Simulation summary

| formula | space group | system | method | energy relative to the unstrained cell [meV/atom] | shear stress [GPa] |
|---|---|---|---|---|---|
| NaLaTi2O6 | Amm2 | +3.6% shear strain between [010] and [001] | MACE-MPA-0 (machine-learned potential) | 2.785 | 2.278 |